a Σ5(210) grain boundary in Cu with C in hole 1 / PET-MAD (a learned potential) / ΔE_seg per defect -0.554 eV / excess volume ΔV/A 0.466 Å
S-decorated Σ17(410) boundary in Cu (interstitial position 2) / PET-MAD (a learned potential) / ΔE_seg per defect -0.927 eV / boundary energy γ 0.393 J m⁻² / excess volume ΔV/A 0.910 Å
a Σ13(320) grain boundary in Mo, second form, with S in hole 1 and its roomy atom taken out and S for its tight atom / PET-MAD (a learned potential) / ΔE_seg per defect -1.66 eV / excess volume ΔV/A 1.21 Å
Σ17(530) grain boundary in Cu with C at interstitial site 2 and O at the tight substitutional site / PET-MAD (a learned potential) / ΔE_seg per defect -0.803 eV / boundary energy γ 0.215 J m⁻² / excess volume ΔV/A 0.512 Å
B-doped Ru (11-23) GB (interstitial site 1) / r²SCAN / ΔE_seg per defect -2.26 eV / boundary energy γ 0.557 J m⁻² / excess volume ΔV/A 0.447 Å / specific resistance γR 0.6893 fΩ m²
C-decorated Σ17(334) boundary in Mo (interstitial position 1) / PET-MAD (a learned potential) / ΔE_seg per defect -1.53 eV / boundary energy γ 0.953 J m⁻² / excess volume ΔV/A 0.277 Å
a Σ5(210) grain boundary in Cu with O in hole 1 and O in hole 2, in a 2-fold cell / r²SCAN / ΔE_seg per defect -1.12 eV / boundary energy γ -0.245 J m⁻² / excess volume ΔV/A 0.809 Å
(11-23) Ru grain boundary containing one S atom in each of interstitial voids 1 and 2 / PET-MAD (a learned potential) / ΔE_seg per defect -1.68 eV / excess volume ΔV/A 1.02 Å
a Σ3(112) grain boundary in Mo with N in hole 1 / PET-MAD (a learned potential) / ΔE_seg per defect -1.36 eV / boundary energy γ -1.20 J m⁻² / excess volume ΔV/A 0.435 Å
C-doped Ru (10-11) GB (interstitial site 3) / PET-MAD (a learned potential) / ΔE_seg per defect -0.456 eV / excess volume ΔV/A 0.436 Å
(20-21) grain boundary in ruthenium with oxygen atoms filling interstices 1 and 3 and replacing the host atom at the crowded site / PET-MAD (a learned potential) / ΔE_seg per defect -1.37 eV / boundary energy γ -1.92 J m⁻² / excess volume ΔV/A 1.18 Å
Σ5(310) grain boundary in tungsten with one silicon atom in interstice 1 and another replacing the host atom at the spacious site, in a 2-fold supercell / PET-MAD (a learned potential) / ΔE_seg per defect -1.41 eV / excess volume ΔV/A 0.953 Å
a (20-21) grain boundary in Ru with its roomy atom taken out and its tight atom taken out / PET-MAD (a learned potential) / ΔE_seg per defect -1.08 eV / boundary energy γ 2.40 J m⁻² / excess volume ΔV/A 0.478 Å
Ir Σ9(221) GB with interstitial P at site 1 / PET-MAD (a learned potential, grain ang: 18, relaxed ang: 13) / ΔE_seg per defect -1.30 eV / excess volume ΔV/A 0.654 Å
Cu Σ3(111) grain boundary with B substituted at the loose site / r²SCAN (our DFT code, relaxing) / ΔE_seg per defect -0.48 eV / boundary energy γ -1.37 J m⁻² / excess volume ΔV/A 1.04 Å / specific resistance γR 0.5112 fΩ m²
Rh Σ11(113) with P_i at GB site 1 / r²SCAN / ΔE_seg per defect -0.956 eV / boundary energy γ -0.775 J m⁻² / excess volume ΔV/A 0.917 Å / specific resistance γR 0.506 fΩ m²
Cu Σ5(310) GB + C_i (site 1) + S_Cu (loose site) / r²SCAN (our DFT code, relaxing) / ΔE_seg per defect -0.612 eV / boundary energy γ -0.00917 J m⁻² / excess volume ΔV/A 1.48 Å / specific resistance γR 1.239 fΩ m²
Σ13(510) CSL boundary in Mo containing a roomy-site monovacancy and decorated with O in interstitial void 1 / PET-MAD (a learned potential) / ΔE_seg per defect -1.46 eV / excess volume ΔV/A 1.09 Å
Cu Σ9(221) GB + O_i (site 1) + S_Cu (tight site) / LDA (Quantum ESPRESSO, on a learned potential's structure) / ΔE_seg per defect -0.782 eV / boundary energy γ -0.4 J m⁻²
Σ = 7 (111) twist boundary in copper containing a monovacancy at its most spacious site / r²SCAN / ΔE_seg per defect -0.514 eV / boundary energy γ 0.682 J m⁻² / excess volume ΔV/A 0.298 Å / specific resistance γR 0.1634 fΩ m²
Σ9(114) Mo GB co-doped with S and C at interstitial positions 1 and 2, respectively, and another S replacing the Mo atom with the small local volume / PET-MAD (a learned potential) / ΔE_seg per defect -1.84 eV / excess volume ΔV/A 1.82 Å
Σ7 (123) CSL boundary in tungsten with solute O in interstitial void 3 / PET-MAD (a learned potential) / ΔE_seg per defect -3.11 eV / excess volume ΔV/A 0.613 Å
Mo Σ5(210) GB with a vacancy at its large-volume site / PET-MAD (a learned potential) / ΔE_seg per defect -2.64 eV / boundary energy γ 1.95 J m⁻² / excess volume ΔV/A 0.196 Å
a Σ5(210) grain boundary in Co with H in hole 1 and H in hole 3 and P for its roomy atom / PET-OMATPES (a learned potential) / ΔE_seg per defect -0.662 eV / boundary energy γ -0.807 J m⁻² / excess volume ΔV/A 0.942 Å
Rh Σ11(113) GB + P_i (site 1) + H_i (site 2) / r²SCAN / ΔE_seg per defect -0.52 eV / boundary energy γ -0.887 J m⁻² / excess volume ΔV/A 1.30 Å / specific resistance γR 0.6807 fΩ m²
Σ27(115) Co GB with Si_Co at the small-volume site / PET-OMATPES (a learned potential) / ΔE_seg per defect -0.409 eV / boundary energy γ 0.8 J m⁻² / excess volume ΔV/A 0.745 Å
Ir Σ5(210) grain boundary with substitutional S at the tight site / PET-MAD (a learned potential) / ΔE_seg per defect -0.565 eV / excess volume ΔV/A 1.62 Å
Co Σ5(310) grain boundary with C at interstitial site 1 / r²SCAN (our DFT code, relaxing) / ΔE_seg per defect -0.89 eV / boundary energy γ 0.7 J m⁻² / excess volume ΔV/A 0.260 Å / specific resistance γR 0.8735 fΩ m²
Mo Σ9(114) GB with O and C interstitials at sites 1 and 3, respectively / PET-MAD (a learned potential) / ΔE_seg per defect -1.86 eV / boundary energy γ -0.974 J m⁻² / excess volume ΔV/A 0.698 Å
S-doped W Σ5(310) GB (loose-site substitution, 2× cell) / PET-MAD (a learned potential) / ΔE_seg per defect -1.90 eV / excess volume ΔV/A 0.715 Å
Mo Σ7(123) GB with interstitial P at site 1 and substitutional Cl at the large-volume site / PET-MAD (a learned potential) / ΔE_seg per defect -1.64 eV / boundary energy γ -1.09 J m⁻² / excess volume ΔV/A 1.73 Å